DFT results

r2SCAN run on molecule of N2 occupying an interstice in an amorphous oxide of In and Ga in the atomic ratio 2:1, charge 0, as an N2 molecule, with N bonded to no metal, and N bonded to In at 2.35 Å (remark: a learned potential made the glass) finished: bond length d(N-N) = 1.098 angstrom, harmonic wavenumber of the highest localised defect vibration (host immobilised) = 2337 cm-1, ⟨q_Bader⟩ of those N atoms = -0.06 e
r2SCAN run on an interstitial N2 molecule in amorphous InGaZnO4 (cooled at 3 K/ps), charge 0, as an N2 molecule, with N bonded to no metal, and N bonded to no metal (remark: a learned potential made the glass) finished: bond length d(N-N) = 1.094 angstrom, harmonic wavenumber of the highest localised defect vibration (host immobilised) = 2388 cm-1, ⟨q_Bader⟩ of those N atoms = -0.05 e
r2SCAN run on molecule of N2 occupying an interstice in an amorphous oxide of In and Zn in the atomic ratio 1:1, charge 0, as an N2 molecule, with N bonded to Zn at 2.37 Å, and N bonded to Zn at 2.17 Å, Zn at 2.36 Å (remark: a learned potential made the glass) finished: bond length d(N-N) = 1.105 angstrom, harmonic wavenumber of the highest localised defect vibration (host immobilised) = 2245 cm-1, ⟨q_Bader⟩ of those N atoms = -0.12 e
r2SCAN run on (N2)_i in amorphous In–Ga–Zn–O (In:Ga:Zn = 1:4:1), charge 0, as an N2 molecule, with N bonded to no metal, and N bonded to In at 2.48 Å (remark: a learned potential made the glass) finished: bond length d(N-N) = 1.094 angstrom, harmonic wavenumber of the highest localised defect vibration (host immobilised) = 2379 cm-1, ⟨q_Bader⟩ of those N atoms = -0.06 e
r2SCAN run on molecule of N2 occupying an interstice in an amorphous oxide of In and Ga in the atomic ratio 1:1, charge 0, incorporated as molecular N2, both N ends free of metal bonds (remark: a learned potential made the glass) finished: bond length d(N-N) = 1.096 angstrom, harmonic wavenumber of the highest localised defect vibration (host immobilised) = 2358 cm-1, ⟨q_Bader⟩ of those N atoms = -0.07 e
r2SCAN run on (N2)_i in amorphous In–Ga–Zn–O (In:Ga:Zn = 1:3:2), charge 0, as an N2 molecule, with N bonded to Zn at 2.29 Å, and N bonded to no metal (remark: a learned potential made the glass) finished: bond length d(N-N) = 1.098 angstrom, harmonic wavenumber of the highest localised defect vibration (host immobilised) = 2337 cm-1, ⟨q_Bader⟩ of those N atoms = -0.07 e
r2SCAN run on (N2)_i in amorphous In–Ga–Zn–O (In:Ga:Zn = 5:1:3), charge 0, as an N2 molecule, with N bonded to no metal, and N bonded to Zn at 2.40 Å (remark: a learned potential made the glass) finished: bond length d(N-N) = 1.098 angstrom, harmonic wavenumber of the highest localised defect vibration (host immobilised) = 2330 cm-1, ⟨q_Bader⟩ of those N atoms = -0.07 e
r2SCAN run on (N2)_i in amorphous In–Ga–Zn–O (In:Ga:Zn = 2:3:1), charge 0, incorporated as molecular N2, both N ends free of metal bonds (remark: a learned potential made the glass) finished: bond length d(N-N) = 1.093 angstrom, harmonic wavenumber of the highest localised defect vibration (host immobilised) = 2414 cm-1, ⟨q_Bader⟩ of those N atoms = -0.01 e